Calculated properties

| Compound | System | Method | Remark | O 1s binding energy (referenced to the vacuum level of the adsorbate-free surface, calibrated to one measured line) [eV] | O 1s chemical shift referenced to the substrate's own O 1s line [eV] |
|---|---|---|---|---|---|
| (1̄11)-oriented monoclinic HfO₂ after surface hydroxylation (2.3 × 10¹⁴ terminal and 2.3 × 10¹⁴ bridging OH groups/cm²) | O atom (bonded to C and Si; accepting an H bond from O) of intact adsorbed Si(nPr)(OMe)3, θ = 0.76 nm⁻² | PBEsol ΔSCF on r2SCAN+rVV10 geometries | its lab check passed, but had no case like this | 537.33 | 1.99 |